Simulation summary

At the r²SCAN + spin-orbit coupling level, monoclinic Rb₃La₂AcTe₆ (C2/m) shows a magnitude of the valence-band spin splitting of 0.00 meV, a linear-in-k valence-band spin-splitting parameter of 0.00 eV Å, a conduction-band spin splitting Δc of 0.00 meV and a SOC-induced spin-splitting parameter α (conduction band) of 0.00 eV Å.
At the r²SCAN+U level, orthorhombic manganese(IV) oxide (Pbcn) shows a Mn–O nearest-neighbor distance of 1.88 Å.
At the r²SCAN+rVV10 level, SrTeSe2 (Pm) shows an E_form of -1.2 eV/atom.
At the r2SCAN level, orthorhombic Rh₂In₃ (Immm) shows an ε1 at 633 nm of -1.1 and an imaginary part of the dielectric function at 633 nm of 10.
According to r2SCAN, tetragonal ordered Zr₀.₅Ti₀.₅Fe (P4/mmm) has a reflectance trough wavelength of 480 nm and a reflectivity at the dip wavelength of 47 %.
At the GW (G₀W₀@r²SCAN) level, Ruddlesden-Popper Ba₂ZrS₄ shows a calculated bandgap of 1.8 eV.
According to r²SCAN + spin-orbit coupling, tetragonal V₂AuGa (P4/mmm) has a MAE density of -1.60 MJ/m³ and an E_MCA of -0.30 meV per magnetic atom.
At the r2SCAN level, monoclinic Ca₄AcO(BO₃)₃ (Cm) shows a volume per atom of 13 Å³ per atom.